* InP(110) surface, no adsorbates or surface termination groups, reaction N2H4 → NHNH2* + H* (dissociative adsorption), 1.47 nm² simulation cell: r²SCAN+rVV10 H-P bond length of the newly formed bond in the product 1.42 Å, N-In bond length of the newly formed bond in the product 2.17 Å